Calculated properties

[DFT (PBEsol)] Co3Cr2Rh2V [No. 12]: density = 9.689 g/cm³, mean distance to the nearest neighbour = 2.528 Å, lattice constant a = 7.184 Å, lattice constant b = 7.114 Å, lattice constant c = 5.068 Å, β of the conventional cell = 134.7 °
[DFT (r2SCAN)] MoNbTa2W6 [No. 38]: density = 16.76 g/cm³, mean distance to the nearest neighbour = 2.748 Å, lattice constant a = 3.196 Å, lattice constant b = 4.530 Å, lattice constant c = 22.64 Å, mean distance from Mo to its 8 nearest neighbours = 2.762 Å
[hybrid DFT (HSE06)] germanium nitride [No. 220]: density = 5.811 g/cm³, mean distance to the nearest neighbour = 1.841 Å, lattice constant a = 6.790 Å, mean distance from Ge to its 8 nearest neighbours = 2.508 Å; vs observed: Ge3N4 (rhombohedral, R-3): density 5.25 g/cm³ (pycnometry)
[DFT (r2SCAN)] RuSi2V2 [No. 127]: density = 6.653 g/cm³, mean distance to the nearest neighbour = 2.404 Å, lattice constant a = 6.303 Å, lattice constant c = 3.255 Å, mean distance from V to its 15 nearest neighbours = 2.826 Å
[DFT (PBEsol)] ordered Sn0.25Si0.75 [No. 8]: density = 3.341 g/cm³, mean distance to the nearest neighbour = 2.404 Å, lattice constant a = 11.17 Å, lattice constant b = 4.016 Å, lattice constant c = 13.49 Å, β of the conventional cell = 91.11 °
[DFT (PBEsol)] Fe5PdPt [No. 8]: density = 11.06 g/cm³, mean distance to the nearest neighbour = 2.474 Å, lattice constant a = 9.414 Å, lattice constant b = 2.854 Å, lattice constant c = 6.579 Å, β of the conventional cell = 99.47 °
[DFT (PBEsol)] AsHgMg [No. 2]: density = 6.804 g/cm³, mean distance to the nearest neighbour = 2.610 Å, mean distance from Mg to its 9 nearest neighbours = 3.044 Å
[DFT (r2SCAN)] Cd2K2SSe2 [No. 12]: density = 3.919 g/cm³, mean distance to the nearest neighbour = 2.725 Å, lattice constant a = 14.44 Å, lattice constant b = 4.329 Å, lattice constant c = 7.959 Å, β of the conventional cell = 122.9 °